Calculated properties

Calculations on a Sb_W center in hexagonal WNbSe4 [No. 187] (on 1 of 4 sublattice sites) with rVV10 yield a N(E) within ~0.4 eV of EF of 0.540 states/eV per atom.

Calculations on a neutral Cu_Al center in trigonal AlCu2Ag [No. 156] (36-atom supercell) with r2SCAN meta-GGA yield a N(E) within ~0.4 eV of EF of 0.308 states/eV per atom.

With DFT (PBEsol), we obtain for trigonal Ta3Ca2BaO9 [No. 164] a N(E) within ~0.4 eV of EF of 0.231 states/eV per atom.

With vdW-DF-cx, we obtain for a Cu_Fe center in tetragonal FeLiP [No. 129] (on 1 of 8 sublattice sites) a N(E) within ~0.4 eV of EF of 0.395 states/eV per atom.

With DFT (PBE), we obtain for P substituting for Ge in SnGe [P-3m1] (1 in 18) a N(E) within ~0.4 eV of EF of 0.237 states/eV per atom.

Calculations on tetragonal Ni4HfAs2 [No. 136] with DFT (PBEsol) yield a N(E) within ~0.4 eV of EF of 0.720 states/eV per atom.

With revPBE, we obtain for orthorhombic NiPdGeSi [No. 25] a N(E) within ~0.4 eV of EF of 0.297 states/eV per atom.

With DFT (PBE), we obtain for a neutral V_Ba center (site 2 of 2) in trigonal Ru2CaBa3O9 [No. 164] (30-atom supercell) (remark: doubtful) a N(E) within ~0.4 eV of EF of 0.523 states/eV per atom.

With r2SCAN meta-GGA, we obtain for a Cu_Ni center in monoclinic NiCoTiSi6 [No. 8] (on 1 of 4 sublattice sites) a N(E) within ~0.4 eV of EF of 0.268 states/eV per atom.

With DFT (PBE), we obtain for an O_N center (site 3 of 3) in rhombohedral Zr6CN3 [No. 146] (on 1 of 9 sublattice sites) a N(E) within ~0.4 eV of EF of 0.518 states/eV per atom.

Calculations on monoclinic Ni3Co3Pt2 [No. 12] with DFT (PBEsol) yield a N(E) within ~0.4 eV of EF of 1.262 states/eV per atom, a spin polarization near the Fermi level of -64.67 %, a maximum atom-resolved spin moment of 1.735 μB and an E_mix (ref. PtNi3 and PtCo3, both Cmmm) of 0.970 meV/atom.

Calculations on a neutral Ti vacancy in HfTiSi4 [Amm2] (30-atom cell) with DFT (PBEsol) yield a N(E) within ~0.4 eV of EF of 0.248 states/eV per atom.